DFT results

## wz-GaN, film orientation (0001), biaxial strain +1%, switching path: uniform, via layered hexagonal
r2SCAN+rVV10 results
Psp (half the switching charge along c): 130.3 μC/cm²
average anion displacement during polarization switching, measured against the cations: 1.244 Å
path-averaged effective charge of an anion: -3.00 e

## dissociation of HNCO into HNC and O in the gas phase, parent molecule: isocyanic acid
ωB97M-V//ωB97X-D3(BJ) results
remark: not checked against measurements
ΔE_diss(0 K): 5.75 eV